Calculated properties

Ag<sub>3</sub>PSe<sub>4</sub> (Pmn2<sub>1</sub>, no. 31), Bi substitutional on P, 1 in 4 | r2SCAN | theoretical largest energy gap near the Fermi level 0.743 eV | theoretical E<sub>LUMO</sub> − E<sub>HOMO</sub> 0.235 eV
S<sub>5</sub>Se<sub>5</sub>Ta<sub>2</sub>W<sub>3</sub> (Cm, no. 8) | r2SCAN+D3(BJ) | lattice parameter a 12.76 Å | unit cell dimension b 3.297 Å | c-axis lattice parameter 14.85 Å